PtTiO4 (Cmmm); r2SCAN+U; mean linear CTE at 300 K (r2SCAN+U, full QHA): 4.9 ppm/K; fraction of the positive contribution to thermal expansion canceled by modes with negative Grüneisen parameters at 300 K (r2SCAN+U): 4 %; phonon thermal conductivity over coefficient of linear thermal expansion (κ_ph/α) at 300 K from r2SCAN+U: 6.15 MW/m
Mo2Si2O7 (#12); r2SCAN+U; mean linear CTE at 300 K (r2SCAN+U, full QHA): 1.8 ppm/K; fraction of the positive contribution to thermal expansion canceled by modes with negative Grüneisen parameters at 300 K (r2SCAN+U): 38 %; strength of the thermoelastic relaxation at 300 K from r2SCAN with a Hubbard U correction: 0.63 parts per thousand
galaxite (MnAl2O4); r2SCAN+U; mean linear CTE at 300 K (r2SCAN+U, full QHA): 5.8 ppm/K; fraction of the positive contribution to thermal expansion canceled by modes with negative Grüneisen parameters at 300 K (r2SCAN+U): 4 % [experiment: linear thermal expansion coefficient = 7.18 10⁻⁶/K (298 to 1273 K)]